a-SiO2 (4.1 OH/nm²), tricarbonyl(trimethylenemethane)ruthenium adsorbed on a full inhibitor layer of (tert-butyl)(dimethylamino)dimethylsilane (bound by SiMe2(tBu)(NMe2) + H* → SiC6H15* + C2H7N; 2.1 per nm²), cell footprint 1.45 nm²
functional: ωB97M-V//r2SCAN+rVV10
remark: not checked against measurements; one patch of a glass that a learned potential made; the slab has a lower form
molecular adsorption energy (negative if bound): -0.74 eV